Formula  Space group  Functional  Result
BeZnGe₂As₄  I-42m, tetragonal  r2SCAN  arsenic 4s band centre (filled states only, valence band top at zero) -11.21 eV; number of 4p electrons per arsenic atom in filled states 3.7; arsenic 4p band centre (filled states only, valence band top at zero) -3.20 eV
Ca₁₂Rh₅  I4/m, tetragonal  r2SCAN  reflectivity for light of wavelength 450 nm 52 %; reflectivity for light of wavelength 550 nm 51 %; reflectivity for light of wavelength 633 nm 53 %; reflectivity for light of wavelength 650 nm 55 %
YNi₄Ga₆  P-6m2, hexagonal  r2SCAN  bulk elastic modulus 132 GPa
Rb₂Mg₃GeAs₄  C222, orthorhombic  r²SCAN+rVV10  electron band mass 0.44 m0
YMgIr2Ga2  P-3m1  r2SCAN  C11 254 GPa; C12 110 GPa; C13 66.5 GPa; C33 148 GPa; C44 61.0 GPa; C14 27.1 GPa
ScRh₆GeP₃  P-6, hexagonal  r2SCAN  density of states at the Fermi energy 0.44 per eV per atom
TaNiPd₂  I4/mmm, tetragonal  r2SCAN  bulk elastic modulus 235 GPa
CrPt₆Sn  P4/mmm, tetragonal  r2SCAN  orbital-resolved DOS at EF for Cr 3d (eV⁻¹ per Cr atom) 2.36; orbital-resolved DOS at EF for Pt 5d (eV⁻¹ per Pt atom) 0.92; orbital-resolved DOS at EF for Sn 5s (eV⁻¹ per Sn atom) 0.050; orbital-resolved DOS at EF for Sn 5p (eV⁻¹ per Sn atom) 0.14
La2Pt4Sb3As  P-4m2  r2SCAN  number of 4p electrons per arsenic atom in filled states 3.5; occupied As 4p band center relative to the Fermi level -4.23 eV
Mg₃Cu₈Sn  R3m, rhombohedral  r2SCAN  C11 179 GPa; C12 77.2 GPa; C13 72.4 GPa; C33 185 GPa; C44 36.3 GPa; C14 -9.4 GPa
Ba₂Sc₂O₅  Pnma, orthorhombic  r²SCAN + SOC  valence-band spin-splitting energy 0.00 meV; α (VB spin splitting) 0.00 eV Å; spin-orbit-induced spin splitting in the conduction band 0.00 meV; spin-splitting strength α in the conduction band 0.00 eV Å
Sr₆Ge₂NS  P2₁/c, monoclinic  r²SCAN+rVV10  size of the N NMR quadrupolar coupling CQ 0.254 MHz; highest zero-field quadrupole resonance frequency of the N nuclei 0.243 MHz; Vzz(S) 0.95 ×10²¹ V/m²; asymmetry parameter η of the S EFG tensor 0.72; size of the S NMR quadrupolar coupling CQ 1.60 MHz; highest zero-field quadrupole resonance frequency of the S nuclei 0.865 MHz